Simulation summary

At the DFT (r2SCAN) level, HgSO4 (mercuric sulfate) in F-43m shows a formation energy from the elements of -0.92 eV per atom. As measured, HgSO4 (Pmn21) has a formation enthalpy of -704.17 kJ/mol (298 K).
According to r2SCAN+rVV10, BeTe (beryllium telluride) in F-43m has a formation energy from the elements of -0.46 eV per atom.
According to DFT (PBEsol), Zr5Ge2As2 in Cmce has a formation energy from the elements of -1.08 eV per atom.
At the DFT (r2SCAN) level, AgMg2AlS4 in I-42m shows a formation energy from the elements of -1.29 eV per atom.
According to r2SCAN+U, MgBeTe2 in I-42d has a formation energy from the elements of -0.72 eV per atom.
At the hybrid DFT (HSE06) level, Mn3TeO6 (manganese orthotellurate) in R-3 shows a formation energy from the elements of -1.66 eV per atom.
According to DFT (r2SCAN), NaCaP in F-43m has a formation energy from the elements of -1.00 eV per atom.
At the DFT (r2SCAN) level, Ca3Zn2Ge3 in Cmcm shows a formation energy from the elements of -0.59 eV per atom.